Relaxed structures from a DFT study of Ga on Si's site near the interface of amorphous SiO2 on amorphous InGaZnO4 (model 2)

They can include metastable forms and reference structures, such as a clean host or a free molecule. Learned potentials proposed many of the starting structures, and made any amorphous part.

A periodic cell (Ga21In20O150Si34Zn20, net moment 1 μB), relaxed in r2SCAN:
245
Lattice="11 0 0 0 11 0 0 0 26.7144" pbc="T T T"
In 8.371 5.755 0.049
In 10.991 9.062 0.082
O 6.98 1.443 0.173
O 3.532 9.078 0.164
Zn 9.012 1.191 0.253
O 7.241 3.938 0.529
Zn 10.736 3.536 0.609
O 6.698 6.891 0.73
O 6.822 9.476 0.897
Zn 5.889 0.14 0.956
O 9.735 10.587 1.031
Ga 2.551 10.538 1.132
Zn 2.659 7.589 1.245
O 9.745 7.873 1.329
Zn 2.371 2.561 1.726
O 3.959 6.263 1.671
O 4.236 0.084 1.801
O 9.549 2.445 1.803
O 1.44 9.202 1.831
O 1.034 4.09 2
O 9.074 5.357 2.069
O 1.639 0.869 2.196
Zn 10.714 6.585 2.328
In 8.492 9.27 2.291
Zn 10.585 0.766 2.45
In 7.896 3.47 2.588
In 5.719 6.684 2.58
O 1.492 6.859 2.94
O 3.547 3.348 2.958
In 2.839 5.263 3.161
O 6.626 2.045 3.403
O 7.469 7.679 3.438
Ga 4.576 10.302 3.471
O 6.759 5.101 3.633
Ga 1.629 8.621 3.649
O 8.941 10.874 3.581
O 3.542 8.798 3.692
O 6.383 10.229 3.746
In 0.046 3.633 3.762
Ga 8.491 6.021 3.815
Zn 4.83 2.43 4.011
Zn 1.914 0.88 4.309
O 0.14 1.67 4.253
O 9.148 4.104 4.405
O 4.45 6.286 4.389
O 10.069 6.787 4.376
O 3.87 0.659 4.511
Ga 7.352 0.707 4.473
O 0.878 10.05 4.629
O 1.552 4.658 5.026
Zn 6.918 8.715 5.105
Zn 10.091 0.115 5.16
Ga 5.741 5.192 5.33
Ga 3.744 7.75 5.429
O 1.823 7.837 5.512
O 4.587 3.669 5.589
O 8.668 1.374 5.703
O 5.05 9.056 5.941
In 0.272 6.364 6.028
Ga 2.771 3.648 6.094
O 6.705 6.792 6.076
O 8.319 9.622 6.114
O 6.21 0.995 6.216
O 2.292 1.854 6.241
In 9.04 3.322 6.444
O 7.045 4.279 6.411
In 4.336 0.077 6.511
Ga 1.081 9.521 6.476
O 10.98 0.04 6.926
O 4.082 6.679 6.973
O 9.552 5.374 7.057
Zn 6.128 2.743 7.234
O 2.694 9.917 7.246
Zn 7.871 0.42 7.339
Ga 7.762 5.879 7.318
Ga 0.846 1.58 7.423
O 10.857 8.367 7.425
O 10.845 3.119 7.541
Zn 5.631 7.792 7.465
Ga 9.037 8.878 7.609
O 2.873 4.109 7.858
O 1.214 6.15 7.918
O 7.97 2.305 8.144
Ga 3.038 5.962 8.274
O 8.196 7.452 8.393
O 4.408 0.659 8.563
Zn 10.974 4.735 8.701
Zn 3.329 2.501 8.839
O 8.331 10.152 8.814
O 5.389 3.082 8.983
O 7.127 5.326 9.025
O 5.425 8.794 9.006
O 1.646 1.454 9.079
Ga 0.637 7.727 9.16
In 3.544 9.713 9.15
O 2.547 7.766 9.505
O 4.14 5.77 9.778
O 10.501 6.405 9.791
Ga 8.515 2.632 9.875
Ga 5.63 4.676 9.899
Ga 8.653 6.107 9.893
O 9.922 1.467 10.106
O 0.275 9.345 10.142
Zn 9.734 10.547 10.13
In 6.984 8.916 10.347
O 9.188 4.283 10.411
In 5.22 1.334 10.451
Ga 0.622 2.036 10.483
O 3.668 2.713 10.795
O 0.955 3.848 10.813
O 3.412 10.63 11.004
O 7.234 2.058 11.107
Ga 3.658 7.092 11.093
O 7.975 7.183 11.213
O 5.978 10.586 11.323
Ga 2.662 3.957 11.623
O 8.605 9.803 11.623
O 5.908 4.755 11.711
In 1.504 10.118 11.672
O 5.283 7.866 11.792
Zn 10.444 4.736 11.91
O 0.881 1.129 12.052
O 2.911 5.721 12.201
O 2.696 8.301 12.222
In 7.44 0.362 12.579
Zn 6.939 3.392 12.629
O 10.702 6.5 12.602
In 9.456 8.173 12.681
In 4.348 9.66 12.737
In 6.624 6.405 12.783
Zn 1.403 7.118 13.094
O 0.339 9.134 13.255
O 2.57 3.439 13.388
O 6.048 1.938 13.484
O 8.008 4.699 13.574
O 10.366 3.648 13.665
O 8.951 0.911 13.786
In 0.883 2.179 13.842
O 2.473 10.509 13.76
O 7.955 7.475 13.9
O 5.645 10.549 14.114
In 3.361 5.127 14.271
O 5.152 6.274 14.413
Si 1.141 9.949 14.452
Si 9.144 4.189 14.636
Si 5.545 1.053 14.751
O 0.182 0.219 14.871
O 9.157 9.499 14.91
Si 9.528 0.046 15.004
O 1.98 6.54 15.015
O 4.067 1.485 15.246
O 8.432 3.045 15.532
O 3.837 8.245 15.569
Ga 8.078 8.179 15.584
O 1.579 2.54 15.695
O 9.713 5.253 15.743
Si 5.147 7.288 15.739
O 1.317 9.001 15.738
O 6.558 1.235 16.009
Si 2.345 7.79 16.018
O 6.34 8.263 16.012
Si 3.091 2.416 16.121
O 3.83 3.964 16.128
O 9.101 0.664 16.435
Si 7.985 1.834 16.493
O 4.875 6.229 16.949
O 8.871 7.408 16.977
Si 9.379 5.923 17.206
Si 4.623 4.712 17.396
O 2.349 7.511 17.597
O 3.091 1.942 17.651
O 5.965 3.922 17.72
O 7.941 2.347 18.023
O 8.302 4.997 17.993
O 10.631 6.044 18.246
O 0.7 0.781 18.421
Si 7.389 3.787 18.498
O 3.685 4.675 18.688
Si 1.978 1.763 18.796
Si 2.515 7.885 19.164
O 1.368 3.174 19.296
O 9.843 9.762 19.283
O 2.949 9.418 19.435
Si 10.827 0.039 19.582
Si 10.856 6.5 19.785
O 2.874 1.051 19.949
O 3.646 6.992 19.87
O 1.127 7.492 19.873
O 7.254 3.793 20.105
Si 3.799 5.417 20.13
O 9.908 1.121 20.388
O 9.674 7.399 20.465
Si 2.541 10.573 20.506
O 0.112 5.12 20.625
Si 9.276 8.963 20.622
O 0.944 10.495 20.637
Si 1.258 3.974 20.7
O 5.239 5.285 20.785
O 2.653 4.738 21.038
O 7.686 9.033 20.996
Si 6.465 4.433 21.363
Si 9.393 0.567 21.83
O 1.026 2.828 21.821
O 7.771 0.524 21.949
O 9.812 9.953 21.863
O 3.191 10.449 21.955
O 7.388 5.428 22.21
O 5.834 3.252 22.267
O 5.645 9.87 22.349
Si 7.236 9.995 22.251
O 10.05 1.496 22.976
Si 4.377 10.601 23.015
Si 0.474 2.245 23.209
O 4.826 1.105 23.382
O 9.637 4.959 23.402
O 8.835 7.373 23.373
Si 8.272 5.845 23.493
Si 5.276 2.627 23.622
O 7.83 9.692 23.741
O 1.391 1.199 24.064
O 3.932 3.371 24.206
O 0.492 3.471 24.254
O 0.948 6.008 24.298
Si 8.877 8.634 24.389
O 3.859 9.913 24.376
Si 10.791 4.888 24.501
O 6.434 2.791 24.761
O 3.223 7.349 24.846
O 7.537 5.592 24.883
O 10.302 9.168 24.86
Si 2.051 6.382 25.422
Si 3.999 8.674 25.388
O 5.587 8.352 25.459
Si 1.202 1.271 25.683
Si 3.454 3.531 25.737
O 8.172 8.121 25.795
O 2.74 4.963 25.95
O 10.229 4.918 26.047
O 10.782 1.839 26.218
O 2.378 2.363 26.282
O 1.519 10.815 26.305
Si 6.356 2.897 26.378
Si 6.748 8.242 26.546
O 1.291 7.164 26.617
O 4.755 3.182 26.688

A periodic cell (Ga21In20O150Si34Zn20, charge -1), relaxed in HSE06:
245
Lattice="11 0 0 0 11 0 0 0 26.7144" pbc="T T T"
In 8.34 5.692 0.019
In 0.013 9.075 0.071
O 3.551 9.101 0.13
Zn 9.01 1.173 0.221
O 6.958 1.409 0.15
O 7.226 3.905 0.516
Zn 10.711 3.529 0.616
O 6.72 6.876 0.708
O 6.858 9.454 0.892
Zn 5.894 0.097 0.968
O 9.763 10.587 0.987
Ga 2.553 10.569 1.121
Zn 2.695 7.617 1.238
O 9.799 7.902 1.333
O 9.499 2.426 1.747
Zn 2.338 2.599 1.748
O 3.998 6.301 1.685
O 4.238 0.074 1.805
O 1.474 9.215 1.811
O 0.985 4.103 2.011
O 9.059 5.361 2.022
O 1.639 0.89 2.168
Zn 10.749 6.571 2.293
In 8.542 9.275 2.275
Zn 10.563 0.783 2.445
In 7.906 3.469 2.594
In 5.756 6.7 2.579
O 3.549 3.398 2.932
O 1.528 6.876 2.925
In 2.887 5.309 3.186
O 6.612 2.072 3.394
O 7.489 7.694 3.417
Ga 4.566 10.336 3.496
O 8.93 10.868 3.543
O 6.775 5.121 3.626
Ga 1.657 8.642 3.639
O 3.558 8.82 3.696
In 0.082 3.665 3.815
Ga 8.509 6.027 3.775
O 6.367 10.263 3.757
Zn 4.812 2.463 4.019
O 0.141 1.694 4.215
Zn 1.899 0.881 4.319
O 10.097 6.771 4.321
O 9.159 4.115 4.364
O 4.476 6.327 4.385
O 3.858 0.688 4.53
Ga 7.36 0.732 4.452
O 0.913 10.063 4.615
O 1.568 4.692 5.027
Zn 6.925 8.747 5.091
Zn 10.07 0.156 5.161
Ga 5.752 5.217 5.33
Ga 3.754 7.779 5.435
O 1.834 7.859 5.493
O 4.561 3.734 5.555
O 8.63 1.427 5.659
O 5.054 9.08 5.946
In 0.284 6.42 5.985
Ga 2.776 3.685 6.123
O 6.71 6.806 6.067
O 8.324 9.647 6.105
O 6.18 1.024 6.248
O 2.276 1.903 6.25
In 9.012 3.327 6.421
O 7.04 4.297 6.414
In 4.339 0.099 6.534
Ga 1.085 9.561 6.467
O 0.001 0.068 6.917
O 9.553 5.398 6.975
O 4.079 6.709 6.974
O 2.703 9.921 7.249
Zn 7.869 0.457 7.319
Zn 6.171 2.756 7.293
Ga 7.776 5.903 7.306
Ga 0.838 1.609 7.433
O 10.852 8.398 7.404
O 10.834 3.148 7.487
Zn 5.639 7.809 7.458
Ga 9.028 8.898 7.598
O 2.869 4.153 7.879
O 1.222 6.199 7.861
O 8.032 2.325 8.158
Ga 3.038 6.007 8.284
O 8.194 7.468 8.368
Zn 10.95 4.792 8.55
O 4.381 0.657 8.589
O 8.318 10.16 8.805
Zn 3.291 2.543 8.889
O 5.397 3.101 9.018
O 7.135 5.344 9.007
O 5.413 8.786 9.018
O 1.602 1.497 9.099
Ga 0.606 7.714 9.136
In 3.543 9.709 9.153
O 2.518 7.752 9.509
O 10.47 6.359 9.712
O 4.158 5.805 9.781
Ga 8.518 2.635 9.896
Ga 5.638 4.698 9.896
Ga 8.638 6.084 9.912
Zn 9.703 10.549 10.133
O 9.912 1.465 10.165
O 0.215 9.298 10.161
In 6.97 8.945 10.331
In 5.245 1.387 10.414
Ga 0.614 2.017 10.543
O 9.102 4.284 10.515
O 3.657 2.679 10.85
O 0.943 3.798 10.949
O 3.331 10.555 11.007
O 7.241 2.046 11.132
Ga 3.626 7.073 11.116
O 7.939 7.195 11.194
O 5.934 10.611 11.288
O 8.562 9.791 11.623
Ga 2.658 3.897 11.698
O 5.944 4.784 11.709
In 1.446 10.068 11.681
O 5.234 7.874 11.822
Zn 10.418 4.699 11.956
O 0.864 1.089 12.104
O 2.929 5.676 12.228
O 2.637 8.255 12.244
In 7.389 0.343 12.572
Zn 6.946 3.406 12.634
O 10.656 6.474 12.621
In 9.431 8.132 12.633
In 4.285 9.655 12.715
In 6.593 6.436 12.787
Zn 1.361 7.06 13.098
O 0.257 9.144 13.254
O 6.069 1.942 13.511
O 2.561 3.432 13.475
O 10.318 3.552 13.712
O 7.985 4.679 13.669
O 2.415 10.469 13.776
O 8.823 0.723 13.907
In 0.884 2.146 13.891
O 7.914 7.539 13.88
O 5.58 10.55 14.068
In 3.359 5.129 14.298
O 5.136 6.279 14.433
Si 1.074 9.925 14.454
Si 5.53 1.035 14.737
Si 9.123 4.12 14.691
O 0.135 0.196 14.913
O 1.966 6.51 15.036
Si 9.495 10.944 15.121
O 4.065 1.494 15.237
O 9.251 9.379 15.171
O 3.789 8.258 15.546
O 8.411 2.99 15.611
Ga 8.036 8.106 15.619
O 1.588 2.506 15.746
Si 5.102 7.316 15.734
O 1.257 8.961 15.726
O 9.748 5.167 15.786
O 6.529 1.152 16.012
Si 2.311 7.781 16.006
O 6.288 8.3 15.988
Si 3.109 2.416 16.134
O 3.848 3.963 16.164
O 9.078 0.622 16.528
Si 7.935 1.759 16.529
O 4.787 6.275 16.95
O 8.578 7.151 17.023
Si 9.391 5.817 17.244
Si 4.687 4.739 17.381
O 6.128 4.095 17.565
O 2.324 7.534 17.589
O 3.147 1.926 17.66
O 7.794 2.232 18.07
O 8.581 4.755 18.16
O 10.675 6.179 18.188
O 0.743 0.787 18.414
Si 7.41 3.732 18.501
Si 2.022 1.762 18.788
O 3.881 4.602 18.754
Si 2.541 7.89 19.144
O 1.417 3.179 19.274
O 9.874 9.775 19.259
O 2.984 9.418 19.422
Si 10.862 0.045 19.563
Si 10.888 6.535 19.751
O 3.689 6.984 19.794
O 1.179 7.493 19.897
O 2.9 1.049 19.953
O 7.096 3.782 20.074
Si 3.843 5.431 20.147
O 9.943 1.13 20.361
O 9.715 7.427 20.45
O 0.111 5.125 20.544
Si 2.569 10.567 20.491
Si 9.308 8.984 20.598
O 0.973 10.49 20.615
Si 1.267 3.995 20.662
O 2.642 4.784 21
O 5.211 5.369 20.951
O 7.72 9.053 20.968
Si 6.439 4.442 21.385
Si 9.423 0.585 21.802
O 1.032 2.868 21.799
O 9.841 9.975 21.834
O 7.805 0.536 21.924
O 3.224 10.427 21.932
O 7.457 5.384 22.174
Si 7.278 10.008 22.23
O 5.837 3.249 22.282
O 5.688 9.887 22.322
O 10.073 1.521 22.94
Si 4.409 10.591 22.99
Si 0.492 2.272 23.187
O 8.825 7.377 23.344
O 4.828 1.098 23.363
O 9.683 4.989 23.388
Si 8.301 5.84 23.466
Si 5.274 2.614 23.625
O 7.874 9.703 23.715
O 1.399 1.221 24.04
O 3.933 3.359 24.198
O 0.51 3.487 24.236
O 0.98 6.012 24.3
O 3.899 9.892 24.339
Si 8.896 8.625 24.374
Si 10.817 4.903 24.502
O 6.429 2.768 24.758
O 7.554 5.575 24.842
O 3.259 7.348 24.827
O 10.324 9.131 24.846
Si 2.087 6.39 25.415
Si 4.028 8.672 25.373
O 5.613 8.351 25.459
Si 1.206 1.292 25.663
Si 3.459 3.53 25.729
O 8.186 8.113 25.77
O 2.78 4.975 25.936
O 10.232 4.922 26.031
O 10.784 1.852 26.181
O 2.368 2.388 26.262
O 1.541 10.84 26.277
Si 6.345 2.86 26.376
Si 6.777 8.229 26.539
O 1.335 7.176 26.602
O 4.75 3.162 26.673

A periodic cell (Ga21In20O150Si34Zn20, charge -1), relaxed in HSE06:
245
Lattice="11 0 0 0 11 0 0 0 26.7144" pbc="T T T"
In 8.352 5.667 0.038
In 0.018 9.042 0.086
O 3.558 9.076 0.133
Zn 9.021 1.139 0.211
O 6.958 1.386 0.152
O 7.23 3.884 0.531
Zn 10.716 3.502 0.632
O 6.734 6.856 0.724
O 6.854 9.43 0.907
Zn 5.897 0.08 0.982
O 9.768 10.554 0.986
Ga 2.557 10.547 1.119
Zn 2.702 7.594 1.245
O 9.806 7.869 1.363
O 9.495 2.391 1.739
O 3.997 6.274 1.708
O 4.24 0.032 1.819
Zn 2.337 2.584 1.755
O 1.48 9.191 1.813
O 0.98 4.082 2.042
O 9.061 5.331 2.044
O 1.644 0.869 2.166
Zn 10.74 6.532 2.333
In 8.537 9.242 2.282
Zn 10.565 0.763 2.44
In 7.908 3.427 2.6
In 5.759 6.666 2.591
O 1.522 6.849 2.933
O 3.534 3.37 2.967
In 2.878 5.287 3.209
O 6.606 2.033 3.398
O 7.486 7.649 3.442
Ga 4.56 10.284 3.507
O 8.931 10.844 3.529
O 6.769 5.082 3.635
Ga 1.641 8.603 3.645
O 3.537 8.777 3.723
Ga 8.509 5.987 3.795
O 6.362 10.213 3.763
In 0.1 3.647 3.863
Zn 4.806 2.419 4.036
O 0.149 1.664 4.219
Zn 1.908 0.85 4.305
Ga 7.36 0.681 4.439
O 9.154 4.064 4.368
O 4.455 6.288 4.413
O 10.096 6.696 4.391
O 3.863 0.645 4.532
O 0.923 10.028 4.616
O 1.561 4.685 5.078
Zn 6.894 8.693 5.114
Zn 10.077 0.111 5.151
Ga 5.741 5.165 5.324
Ga 3.722 7.739 5.46
O 1.795 7.804 5.535
O 4.561 3.69 5.586
O 8.625 1.366 5.651
O 5.038 9.035 5.956
Ga 2.771 3.664 6.147
In 0.242 6.387 6.123
O 6.634 6.743 6.114
O 8.339 9.586 6.056
O 6.176 0.989 6.258
O 2.319 1.865 6.253
In 9.012 3.27 6.397
O 7.045 4.242 6.394
In 4.332 0.077 6.549
Ga 1.104 9.521 6.469
O 0.009 0.016 6.91
O 3.953 6.708 7.031
O 9.542 5.334 7.062
Zn 7.864 0.432 7.302
Zn 6.158 2.725 7.296
Ga 7.737 5.821 7.305
O 2.709 9.907 7.268
Ga 0.875 1.542 7.415
O 10.861 3.066 7.377
O 10.87 8.355 7.408
Zn 5.554 7.756 7.494
Ga 9.051 8.868 7.552
O 2.814 4.164 7.896
O 8.041 2.317 8.138
O 1.033 6.121 8.161
O 8.211 7.423 8.292
Ga 2.94 6.005 8.373
O 4.393 0.671 8.6
Zn 10.911 4.562 8.635
O 8.371 10.15 8.746
Zn 3.32 2.559 8.893
O 5.4 3.126 9.019
O 7.164 5.305 9.038
O 5.413 8.801 9.018
O 1.636 1.521 9.085
Ga 0.623 7.861 9.228
In 3.537 9.742 9.195
O 2.533 7.764 9.523
Ga 8.586 2.733 9.83
O 4.14 5.801 9.815
Ga 8.668 6.25 9.816
Ga 5.643 4.719 9.927
O 0.485 9.639 9.964
Zn 9.795 10.61 10.031
O 9.954 1.548 10.148
O 9.459 4.434 10.13
O 10.272 7.141 10.218
In 7.006 9.03 10.279
In 5.293 1.426 10.421
Ga 0.673 2.029 10.543
O 3.687 2.68 10.86
O 1.011 3.829 10.904
O 7.353 2.199 11.119
O 7.778 7.203 11.117
O 3.432 10.558 11.076
Ga 3.623 7.088 11.15
O 6.075 10.698 11.223
O 8.68 9.802 11.497
Ga 2.71 3.91 11.71
O 5.942 4.813 11.742
In 1.496 10.136 11.708
O 5.184 7.909 11.881
Zn 10.523 4.682 11.953
O 0.91 1.141 12.116
O 2.955 5.679 12.259
In 9.533 8.001 12.318
O 2.579 8.249 12.251
In 7.535 0.384 12.487
Zn 6.937 3.449 12.687
O 10.685 6.345 12.816
In 6.606 6.507 12.79
In 4.253 9.616 12.813
Zn 1.38 7.027 13.157
O 0.217 9.165 13.205
O 6.135 1.905 13.463
O 2.588 3.428 13.477
O 8.06 4.723 13.626
O 10.321 3.474 13.663
O 8.03 7.645 13.74
O 2.396 10.462 13.789
In 0.93 2.129 13.936
O 8.827 0.623 13.958
O 5.576 10.535 14.062
In 3.412 5.106 14.313
O 5.189 6.254 14.433
Si 1.04 9.89 14.432
Si 5.576 1.018 14.703
Si 9.167 4.11 14.657
O 0.165 0.19 14.933
O 2.033 6.472 15.073
O 4.122 1.527 15.209
Si 9.531 10.919 15.2
O 9.359 9.371 15.419
Ga 8.12 8.071 15.52
O 3.832 8.267 15.495
O 8.367 3.016 15.559
Si 5.153 7.327 15.704
O 1.27 8.905 15.678
O 1.654 2.526 15.772
O 9.864 5.075 15.78
O 6.357 8.299 15.873
O 6.567 1.129 15.983
Si 2.364 7.776 15.996
Si 3.18 2.421 16.146
O 3.922 3.968 16.18
Si 7.946 1.786 16.509
O 9.146 0.716 16.552
O 4.81 6.32 16.942
O 8.496 6.985 16.895
Si 9.434 5.759 17.203
Si 4.739 4.785 17.387
O 6.199 4.197 17.586
O 2.396 7.581 17.583
O 3.213 1.909 17.667
O 7.758 2.24 18.05
O 10.685 6.245 18.142
O 8.7 4.688 18.178
O 0.792 0.785 18.415
Si 7.458 3.748 18.51
O 3.916 4.63 18.748
Si 2.072 1.76 18.787
Si 2.58 7.911 19.145
O 1.464 3.179 19.263
O 9.91 9.781 19.257
O 3.022 9.435 19.439
Si 10.897 0.052 19.56
Si 10.912 6.554 19.712
O 3.717 7 19.811
O 1.205 7.508 19.869
O 2.936 1.061 19.97
O 7.138 3.796 20.084
Si 3.868 5.444 20.15
O 9.969 1.134 20.353
O 9.744 7.433 20.439
O 0.137 5.133 20.488
Si 2.599 10.579 20.507
Si 1.29 4.005 20.642
Si 9.338 8.99 20.593
O 1.002 10.504 20.624
O 2.661 4.795 20.993
O 5.231 5.365 20.959
O 7.75 9.054 20.966
Si 6.461 4.441 21.392
Si 9.449 0.587 21.794
O 1.042 2.892 21.793
O 9.867 9.978 21.831
O 7.831 0.535 21.924
O 3.246 10.43 21.951
O 7.465 5.386 22.194
Si 7.306 10.006 22.229
O 5.859 3.242 22.284
O 5.715 9.884 22.324
O 10.096 1.525 22.933
Si 4.439 10.585 23
Si 0.514 2.277 23.18
O 4.858 1.092 23.375
O 9.688 4.971 23.405
O 8.842 7.366 23.36
Si 8.313 5.832 23.485
Si 5.295 2.611 23.629
O 7.899 9.698 23.716
O 1.418 1.221 24.034
O 3.95 3.35 24.202
O 0.528 3.48 24.243
O 0.982 6.003 24.308
Si 8.91 8.617 24.385
O 3.934 9.883 24.351
Si 10.825 4.888 24.516
O 6.446 2.769 24.767
O 3.26 7.34 24.82
O 7.566 5.571 24.862
O 10.34 9.115 24.86
Si 2.095 6.379 25.415
Si 4.04 8.655 25.376
O 5.62 8.315 25.469
Si 1.219 1.28 25.658
Si 3.469 3.519 25.73
O 8.197 8.113 25.784
O 2.794 4.967 25.936
O 10.244 4.902 26.048
O 10.794 1.833 26.181
O 2.374 2.382 26.266
O 1.558 10.829 26.271
Si 6.351 2.842 26.384
Si 6.785 8.207 26.549
O 1.345 7.158 26.608
O 4.757 3.146 26.68

A periodic cell (Ga21In20O150Si34Zn20, net moment 1 μB), relaxed in HSE06:
245
Lattice="11 0 0 0 11 0 0 0 26.7144" pbc="T T T"
In 8.324 5.692 0.016
O 3.527 9.119 0.142
In 10.992 9.068 0.082
Zn 8.977 1.167 0.228
O 6.923 1.405 0.157
O 7.213 3.9 0.52
Zn 10.677 3.529 0.631
O 6.709 6.873 0.721
Zn 5.827 0.08 0.912
O 6.81 9.447 0.884
O 9.729 10.582 1.02
Zn 2.683 7.626 1.238
Ga 2.511 10.58 1.167
O 9.783 7.888 1.338
Zn 2.319 2.595 1.739
O 3.982 6.309 1.7
O 4.197 0.101 1.819
O 9.474 2.413 1.775
O 1.45 9.218 1.845
O 0.958 4.081 2.034
O 9.046 5.354 2.038
In 8.497 9.247 2.241
O 1.602 0.905 2.281
Zn 10.734 6.562 2.303
Zn 10.515 0.775 2.47
In 7.887 3.481 2.59
In 5.75 6.688 2.584
O 1.513 6.869 2.93
O 3.513 3.388 2.95
In 2.865 5.307 3.182
O 6.594 2.067 3.379
O 7.489 7.684 3.428
Ga 4.532 10.332 3.489
O 6.773 5.114 3.635
O 8.876 10.827 3.569
Ga 1.635 8.617 3.663
O 3.534 8.821 3.731
O 6.331 10.214 3.735
In 0.067 3.624 3.828
Ga 8.516 6.023 3.794
Zn 4.794 2.457 3.998
O 10.968 1.645 4.297
Ga 7.318 0.686 4.364
Zn 1.839 0.882 4.379
O 9.158 4.115 4.393
O 4.472 6.31 4.394
O 10.098 6.771 4.354
O 3.885 0.676 4.58
O 0.877 10.037 4.644
O 1.554 4.683 5.022
Zn 6.965 8.728 5.102
Zn 10.015 10.916 5.186
Ga 5.755 5.206 5.331
Ga 3.762 7.768 5.443
O 1.839 7.841 5.519
O 8.644 1.473 5.588
O 4.586 3.695 5.568
In 0.286 6.395 6.031
O 5.101 9.057 5.954
Ga 2.776 3.675 6.091
O 6.721 6.806 6.065
O 8.408 9.659 6.108
O 6.362 0.988 6.198
O 2.179 1.924 6.156
O 7.057 4.299 6.416
In 4.444 0.036 6.52
In 9.058 3.407 6.461
Ga 1.111 9.543 6.499
O 10.979 0.045 6.927
O 9.56 5.43 7.013
O 4.099 6.702 6.976
O 2.738 9.93 7.232
Zn 6.194 2.77 7.287
Ga 7.78 5.917 7.313
Zn 7.903 0.417 7.406
Ga 0.813 1.604 7.413
O 10.884 8.381 7.428
O 10.839 3.159 7.538
Zn 5.653 7.787 7.485
Ga 9.072 8.885 7.633
O 2.904 4.128 7.845
O 1.238 6.162 7.91
O 8.067 2.293 8.111
Ga 3.057 5.978 8.274
O 8.189 7.477 8.372
O 4.452 0.667 8.519
Zn 0.02 4.75 8.726
O 8.353 10.144 8.825
Zn 3.321 2.53 8.856
O 5.433 3.089 9.011
O 7.15 5.341 9.007
O 5.443 8.826 9.002
O 1.637 1.479 9.05
In 3.559 9.721 9.144
Ga 0.645 7.723 9.168
O 2.554 7.773 9.506
O 10.486 6.41 9.75
O 4.176 5.8 9.765
Ga 8.549 2.625 9.873
Ga 5.654 4.69 9.893
Ga 8.659 6.104 9.902
O 9.944 1.456 10.122
O 0.27 9.335 10.149
Zn 9.725 10.537 10.175
In 5.248 1.388 10.425
O 9.187 4.281 10.421
In 6.95 8.912 10.387
Ga 0.646 2.022 10.492
O 3.66 2.693 10.812
O 0.96 3.836 10.824
O 3.376 10.602 10.981
O 7.266 2.056 11.104
Ga 3.655 7.089 11.099
O 7.956 7.177 11.206
O 5.955 10.625 11.293
Ga 2.664 3.932 11.646
O 8.569 9.779 11.637
O 5.948 4.771 11.702
In 1.49 10.102 11.676
O 5.277 7.886 11.791
Zn 10.44 4.726 11.939
O 0.894 1.123 12.064
O 2.938 5.7 12.196
O 2.688 8.287 12.229
In 7.412 0.354 12.573
Zn 6.953 3.396 12.631
O 10.684 6.491 12.618
In 9.447 8.14 12.68
In 4.316 9.672 12.713
In 6.61 6.412 12.794
Zn 1.385 7.105 13.092
O 0.308 9.144 13.24
O 2.539 3.459 13.415
O 6.059 1.936 13.482
O 8.001 4.683 13.627
O 10.343 3.598 13.681
O 8.889 0.813 13.835
O 2.445 10.495 13.754
In 0.885 2.166 13.86
O 7.926 7.5 13.891
O 5.609 10.553 14.076
In 3.348 5.132 14.282
O 5.132 6.28 14.414
Si 1.111 9.941 14.442
Si 5.539 1.046 14.735
Si 9.14 4.149 14.666
O 0.158 0.209 14.875
O 1.977 6.535 15.017
O 9.209 9.429 15.014
Si 9.512 10.988 15.049
O 4.072 1.498 15.235
O 8.437 3.003 15.569
Ga 8.057 8.14 15.604
O 3.814 8.254 15.56
O 1.589 2.511 15.708
Si 5.121 7.3 15.733
O 1.292 8.988 15.72
O 9.732 5.2 15.77
O 6.55 1.19 15.994
Si 2.329 7.791 16.008
O 6.312 8.274 15.995
Si 3.101 2.414 16.126
O 3.829 3.966 16.139
O 9.086 0.624 16.47
Si 7.965 1.786 16.506
O 4.83 6.246 16.94
O 8.737 7.282 17.003
Si 9.391 5.862 17.231
Si 4.653 4.72 17.381
O 6.045 3.994 17.621
O 2.327 7.524 17.586
O 3.118 1.935 17.653
O 7.87 2.273 18.041
O 8.441 4.868 18.087
O 10.663 6.1 18.223
O 0.726 0.787 18.419
Si 7.393 3.743 18.497
O 3.79 4.633 18.72
Si 2.005 1.761 18.796
Si 2.526 7.886 19.146
O 1.401 3.171 19.299
O 9.862 9.773 19.267
O 2.965 9.416 19.417
Si 10.849 0.043 19.572
Si 10.878 6.515 19.772
O 3.67 6.989 19.816
O 2.896 1.043 19.947
O 1.158 7.489 19.885
O 7.152 3.762 20.086
Si 3.825 5.429 20.133
O 9.931 1.127 20.373
O 9.702 7.417 20.455
Si 2.558 10.564 20.49
O 0.118 5.123 20.593
Si 9.297 8.976 20.603
O 0.963 10.492 20.623
Si 1.271 3.988 20.689
O 5.23 5.342 20.866
O 2.654 4.769 21.019
O 7.709 9.046 20.976
Si 6.445 4.435 21.368
Si 9.414 0.575 21.811
O 1.042 2.86 21.829
O 9.829 9.964 21.843
O 7.796 0.53 21.938
O 3.21 10.421 21.935
O 7.43 5.397 22.179
Si 7.264 10.003 22.234
O 5.814 3.267 22.282
O 5.674 9.887 22.334
O 10.068 1.507 22.954
Si 4.394 10.597 22.99
Si 0.482 2.262 23.204
O 4.807 1.108 23.354
O 9.647 4.963 23.407
O 8.83 7.365 23.365
Si 8.278 5.836 23.473
Si 5.25 2.623 23.62
O 7.854 9.692 23.723
O 1.384 1.215 24.075
O 3.906 3.357 24.211
O 0.489 3.476 24.261
O 0.943 6.01 24.317
Si 8.88 8.622 24.381
O 3.887 9.913 24.354
Si 10.788 4.89 24.513
O 6.402 2.773 24.762
O 7.523 5.582 24.849
O 3.209 7.369 24.834
O 10.301 9.143 24.868
Si 2.054 6.396 25.423
Si 3.994 8.684 25.378
O 5.572 8.328 25.463
Si 1.178 1.305 25.689
Si 3.438 3.54 25.739
O 8.163 8.113 25.78
O 2.758 4.985 25.948
O 10.209 4.917 26.049
O 10.752 1.852 26.211
O 2.342 2.401 26.299
O 1.504 10.864 26.339
Si 6.32 2.862 26.377
Si 6.745 8.216 26.53
O 1.308 7.178 26.622
O 4.729 3.171 26.687
